Ga vacancy near the interface of Al2O3 on GaN(0001), 1.6 Å into the GaN from interface 2 (N-face (0001̄) GaN against Al₂O₃), site bonded to 4 N by HSE06 hybrid DFT (remark: one site in one model; the defect moves or rebonds away from this site) -> net spin moment (charge state +4) 1 μB, shortest distance across the vacancy, N-N (charge state +4) 1.27 Å, largest Hirshfeld spin of one atom, on N (charge state +4) 0.75 μB
Al on Sn's site in free-standing monolayer 1T-SnSe2 by HSE06 hybrid DFT (remark: such sites, shapes and spins missed their lab check) -> net spin moment (charge 0) 1 μB, net spin moment (charge -1) 0.0 μB, distance from the Al atom to its nearest neighbour, Se (charge -1) 2.61 Å, Bader charge of the Al atom (charge -1) 2.21 e
Ag adatom on a freestanding 2H-MoS₂ monolayer by HSE06 hybrid DFT (remark: such sites, shapes and spins missed their lab check) -> net spin moment (charge +1) 0.0 μB, distance from the Ag atom to its nearest neighbour, S (charge +1) 2.68 Å, height of the Ag atom above the sheet's outer atomic plane (charge +1) 1.97 Å, Bader charge of the Ag atom (charge +1) 0.64 e, net spin moment (charge 0) 1 μB, distance from the Ag atom to its nearest neighbour, S (charge 0) 2.80 Å
a Ge dangling bond (backed by two Ge and one O) with added F near the interface of GeO2 on Ge(001), 0.8 Å into the Ge from interface 1 by HSE06 hybrid DFT (remark: one site in one model) -> net spin moment (charge state 0) 0.00 μB, length of the F atom's shortest bond, to Ge (charge state 0) 1.734 Å, intrinsic atomic orbital (IAO) charge of the F atom (charge state 0) -0.51 e
complex of one oxygen vacancy and 2 hydrogen atoms near the a-Al₂O₃/a-InGaZn₄O₇ interface, 0.1 Å into the a-Al₂O₃ from interface 1 by HSE06 hybrid DFT (remark: one site in one model) -> net spin moment (charge state +2) 0.00 μB
hydrogen interstitial near the heterointerface of an amorphous Al₂O₃ film on amorphous In₃GaZn₂O₈, depth of 0.5 Å in amorphous In₃GaZn₂O₈ from interface 1, 1 O neighbor(s) in charge state +1, 1 Ga and 1 Zn neighbor(s) in charge state -1 by HSE06 hybrid DFT (remark: one site in one model) -> net spin moment (charge state -1) 0.00 μB, length of the H atom's shortest bond, to Ga (charge state -1) 1.703 Å, intrinsic atomic orbital (IAO) charge of the H atom (charge state -1) -0.31 e
Nb_W in freestanding 1L WS₂ (2H phase, biaxial strain ε = +4%) by HSE06 hybrid DFT (remark: such sites, shapes and spins missed their lab check) -> net spin moment (charge -1) 0.0 μB, distance from the Nb atom to its nearest neighbour, S (charge -1) 2.48 Å, Bader charge of the Nb atom (charge -1) 1.72 e
extra Au atom on the surface of free-standing puckered monolayer GeS by HSE06 hybrid DFT (remark: such sites, shapes and spins missed their lab check) -> net spin moment (charge +1) 0.0 μB, distance from the Au atom to its nearest neighbour, S (charge +1) 2.37 Å, height of the Au atom above the sheet's outer atomic plane (charge +1) 0.97 Å, Bader charge of the Au atom (charge +1) -0.04 e, net spin moment (charge 0) 1 μB, distance from the Au atom to its nearest neighbour, S (charge 0) 2.50 Å